formula  system  method  unit-cell edge length a [angstrom]  c-axis lattice parameter [angstrom]  mean dopant-site bond length (CN = 12) [angstrom]  change in average atomic volume [%]
TiAl3-type TaPd₃  In_Pd center (site 1 of 2), site fraction 1/27  r2SCAN  3.915  8.005  2.841  1.047